First-principles data

water attack on cluster-modeled WO3 (WO2(OH)-OWO2OH) with W-O bond rupture in aqueous solution, hydrolyzed in pure water, 6 more waters included explicitly by B3LYP-D4/C-PCM (remark: this method missed its lab check; the metal has fewer neighbors than in many solids, so may react far more easily than its film; the metal may hold too few waters; ωB97M-V's barriers on metals are below measured ones; forms with a further bridge, which can be much lower, were left out) => increase in Gibbs energy at 25 °C across the pair of points setting the barrier in ωB97M-V 48.2 kJ mol⁻¹
Ge-Ge bond oxidation of GeH2(OH)-GeH3 (germanium cluster model) by H2O2 with F⁻ in aqueous solution, extra explicit H2O: 3, etchant: 1 M and preassociated, oxidation: single-step by B3LYP-D4/C-PCM (remark: this method missed its lab check; ωB97M-V's barriers for Ge and SiGe are far above those from measured etch rates) => increase in Gibbs energy at 25 °C across the pair of points setting the barrier in ωB97M-V 118.8 kJ mol⁻¹